| Compound | Symmetry | System | Functional | Remark | Energy change ΔE on forming the pair from isolated defects [eV] |
|---|---|---|---|---|---|
| intermetallic Pt12HfIn7 | P3m1 | far configuration | DFT (PBEsol) | doubtful: the reference from which the result counts may be unsound | -0.581 |
| FeW7B4 | Amm2 | far pair | r2SCAN meta-GGA | doubtful: the cell, or its vacuum, may be too small for this result | 0.201 |
| In3Si3PTe8 | P1 | close pair | HSE06+D3(BJ) | doubtful: it includes the strain energy of another functional's geometry | -0.005 |
| intermetallic Hf3Nb6Al5Hg | Amm2 | middle one of the dopant pairs | r²SCAN+SOC | doubtful: it includes the strain energy of another functional's geometry | -0.176 |
| lutetium indium arsenide LuIn8As9 | Cm | near configuration | PET-MAD-S 1.6 (machine-learned potential) | - | -0.037 |
| Al5SiAs2Sb4 | Cm | far configuration | DFT (PBEsol) | doubtful: the reference from which the result counts may be unsound | -0.058 |
| rubidium barium copper antimonide Rb9BaCu2Sb4 | Cm | near configuration | DFT-LDA | doubtful: it includes the strain energy of another functional's geometry | -0.708 |
| Be13AsTe12 | P1 | near configuration | GFN1-xTB (tight binding) | doubtful: it relaxed to a cell whose proportions differ from the given one's by over 8% | -0.101 |
| Ta7PbW8 | C2/m | close pair | r²SCAN+SOC | doubtful: it includes the strain energy of another functional's geometry | -0.150 |
| Na6Ca3Ge3Se2Br16 | P1 | far configuration | r²SCAN0 | doubtful: it includes the strain energy of another functional's geometry | -0.057 |
| intermetallic PdW15 | R-3m | near configuration | EAM (force field) | - | -0.373 |
| intermetallic ZrSc7Pt4Zn2 | R-3m | far configuration | HISS | doubtful: it includes the strain energy of another functional's geometry | -0.025 |
| Pt8ZrSn7 | P-6m2 | far pair | HSE06 hybrid DFT | doubtful: it includes the strain energy of another functional's geometry | 0.513 |
| Hf9Zr3N5F | P1 | far pair | optB88-vdW | doubtful: it includes the strain energy of another functional's geometry | 0.041 |
| Cu10Sn5Te13I2 | Cm | middle one of the dopant pairs | HSE06 hybrid DFT | doubtful: it includes the strain energy of another functional's geometry | -1.076 |
| gallium tantalum telluride Ga8TaTe7 | C2/m | near configuration | DFT-LDA | doubtful: it includes the strain energy of another functional's geometry | -3.076 |
| scandium molybdenum nitride Sc7MoN8 | Fmmm | near configuration | MACE-MPA-0 (machine-learned potential) | - | 0.423 |
| intermetallic Ir8Al7Co | Cmmm | middle one of the dopant pairs | HISS | doubtful: it includes the strain energy of another functional's geometry | 0.508 |
| Gd2Nb2PO7 | P1 | far configuration | HISS | doubtful: it includes the strain energy of another functional's geometry | -1.958 |
| intermetallic Au2Ag2GaSn7 | P1 | far configuration | HSE06 hybrid DFT | doubtful: it includes the strain energy of another functional's geometry | -0.041 |
| hafnium molybdenum germanide Hf10MoGe5 | C2/m | near configuration | r²SCAN+SOC | doubtful: it includes the strain energy of another functional's geometry | -0.560 |
| tantalum bismuth gallium carbide Ta7BiGa4C4 | Cm | near configuration | DFT (PBEsol) | doubtful | -1.397 |
| Zr6Ni2Si5Ge | P1 | far configuration | HSE12s | doubtful: it includes the strain energy of another functional's geometry | 0.015 |
| Ge6Si9Sb | P1 | middle one of the dopant pairs | WC | doubtful: it includes the strain energy of another functional's geometry | 0.315 |
| intermetallic TaMo11Ir4 | P1 | far configuration | r²SCAN+rVV10 | doubtful: it includes the strain energy of another functional's geometry | 0.019 |
| Mg7CoGe6O21 | P1 | far pair | r²SCAN+rVV10 | doubtful: it includes the strain energy of another functional's geometry | -0.013 |
| ScAg3As2O7N | Cm | near configuration | optPBE-vdW | doubtful: it includes the strain energy of another functional's geometry | -0.599 |
| Sc5CNCl7 | Cm | middle one of the dopant pairs | HISS | doubtful: it includes the strain energy of another functional's geometry | -0.239 |
| GaAl5GeBN8 | P1 | near configuration | PET-OMAD-S+D3(BJ) (machine-learned potential) | - | 1.689 |
| intermetallic Fe11Ni2Co2Pt | P1 | near configuration | r2SCAN meta-GGA | doubtful: the reference from which the result counts may be unsound | 0.296 |
| CdIn7P4As3Sb | P1 | far configuration | DFT (PBEsol) | doubtful: the cells may differ in a second way, such as a distortion that only some of them made, so their differences needn't come from the stated change | 0.303 |
| Hg2B23P10As10Sb5 | P1 | close pair | r2SCAN meta-GGA | - | -1.928 |